Formula, Space group, System, Functional, Remark, Result, lab value
NbTeSe, -, two-dimensional structure, GGA-PBE, -, "near-Fermi-level density of states (DOS, window half-width ≈ 0.2 eV) 1.026 states/eV per atom", -
Sn3Ge4Si3, Cm, -, PET-MAD-S 1.6 (machine-learned potential), -, Hill-averaged shear modulus G_H 34.59 GPa; Young's modulus (Voigt–Reuss–Hill average) 87.22 GPa; Poisson's ratio (Voigt–Reuss–Hill average) 0.261; Vickers hardness (empirical model) 5.223 GPa; polycrystalline longitudinal sound velocity 4.736 km s⁻¹; polycrystalline transverse sound velocity 2.694 km s⁻¹, -
scandium aluminum bismuth oxide (ScAl2BiO6), R3, -, GGA-PBE, -, ΔE_f -2.5 eV per atom, -
MnRu3 intermetallic, P4/mmm, -, PW91, doubtful, "near-Fermi-level density of states (DOS, window half-width ≈ 0.2 eV) 1.289 states/eV per atom; mean carrier speed at the Fermi energy 4.337 10⁵ m/s", -
tetragonal zirconium trialuminide, -, -, GGA-PBE, -, B_0 103 GPa, -
tantalum titanium carbide (Ta3Ti2C5), C2/m, +0.75% uniaxial strain along [010], r²SCAN, -, distance from tantalum to the furthest atom in its first coordination sphere 2.238 Å; average strain perpendicular to the loading direction -0.113 %, -
cubic vanadium monoxide, -, +1.5% biaxial strain in the (110) plane, GGA-PBEsol, -, D_calc 6.008 g/cc; average nearest-neighbour interatomic distance 2.084 Å; shortest V–neighbor distance in the first coordination shell 2.084 Å; distance from vanadium to the furthest atom in its first coordination sphere 2.127 Å; out-of-plane strain ε_⊥ for the (110) orientation -2.388 %, unstrained VO (Fm-3m): density = 5.758 g/cm³
wurtzite aluminium phosphide, P6_3mc, -, GGA-PBEsol, without LO-TO splitting, highest phonon wavenumber at q = 0 (without LO–TO splitting) 433 1/cm, -
BiAsS4, I4_1/a, -, SevenNet-l3i5 (machine-learned potential), -, softest optical mode frequency at q = 0 (negative if unstable) 25.78 1/cm, -
potassium sodium iron fluoride (K2NaFeF6), Fm-3m, on the lattice of Rb2NaFeF6, r²SCAN, -, largest atomic spin magnetic moment 4.239 μ_B, -
elpasolite cesium sodium yttrium fluoride, Fm-3m, -, GW (G0W0@PBE), -, computed E_g 10.2 eV, -
La3Ir2, R-3, -, DFT-LDA, -, computed E_g 0.0 eV, -